Simulation summary

- a free-standing (001) film of 4 cation layers cut from monoclinic (P21/c) ZrO2, bare: r2SCAN+rVV10 (remark: not checked against measurements; the k-mesh can miss a band edge) electron affinity (from the bulk band edge, mean of both faces) 3.50 eV
- a free-standing (011) film of 7 cation layers cut from monoclinic (P21/c) HfO2, bare: HSE06 on r2SCAN+rVV10 geometries (remark: not checked against measurements; the k-mesh can miss a band edge) electron affinity (from the bulk band edge, face with the higher vacuum level) 1.89 eV, electron affinity (from the bulk band edge, face with the lower vacuum level) 1.38 eV
- free-standing (112)-oriented anatase TiO₂ film (I41/amd, 6 cation layers thick), with 1 HCl taken up on each face per 29 Å² cell: r2SCAN+rVV10 (remark: not checked against measurements; sensitive to the arrangement of H; the k-mesh can miss a band edge) electron affinity (from the bulk band edge, mean of both faces) 6.17 eV
- isolated slab with 4 metal-atom layers built from bulk ferroelectric Pca21 Hf₀.₅Zr₀.₅O₂ in the (100) orientation, polar axis c, Hf and Zr in alternate planes, bare: one-shot HSE06 on r2SCAN+rVV10 orbitals and geometries (remark: not checked against measurements; it may have no barrier to the lower form; only metastable; the k-mesh can miss a band edge) electron affinity (from the bulk band edge, polarization's positive face) 2.82 eV, electron affinity (from the bulk band edge, polarization's negative face) 2.87 eV
- free-standing fluorite-type CeO₂ (Fm-3m) nanosheet with (110) faces and 8 cation layers, with 2 × (O replaced by 2 F) on each face per 42 Å² cell: one-shot HSE06 on r2SCAN+rVV10 orbitals and geometries (remark: not checked against measurements; one-shot gaps come out too wide in this compound; the k-mesh can miss a band edge) electron affinity (mean of both faces) 5.52 eV, computed band gap (counting any surface states) 4.37 eV
- 7-cation-layer free-standing (0001) slab of hexagonal wurtzite AlN (P63mc), 2×2 cell, with 3 × (OH⁻ added on the positive face and H⁺ added on the negative face) per 33 Å² cell: r2SCAN+rVV10 (remark: not checked against measurements; sensitive to the arrangement of H; the k-mesh can miss a band edge) electron affinity (from the bulk band edge, polarization's positive face) 1.09 eV, electron affinity (from the bulk band edge, polarization's negative face) -0.79 eV